Simulation summary

Compound & Case & Method & Remark & log10[uptake rate on W(110) / uptake rate on Si$_{3}$N$_{4}$] at 150 °C & log10[uptake rate on W(110) / uptake rate on Si$_{3}$N$_{4}$] at 250 °C & log10[uptake rate on W(110) / uptake rate on Si$_{3}$N$_{4}$] at 350 °C \\
\hline
clean W(110) vs. a-Si$_{3}$N$_{4}$ bearing 4.3 NH$_{2}$/nm² and 4.3 NH/nm² & initial uptake of tetrakis(ethylmethylamido)hafnium after the inhibitor bis(dimethylamino)dimethylsilane (100 Pa; a full layer wherever it stays), gas-phase precursor at a pressure of 10 Pa & transition-state theory on r2SCAN+rVV10 (no better than guessing on published processes) & this method missed its lab check on sticking probabilities; first steps on ideal surfaces, not a film's selectivity; one patch of a glass that a learned potential made; the slab has a lower form; this approach missed its lab check on selectivity; uptake on W(110) may be too high & -19.4 & -16.3 & -14.1 \\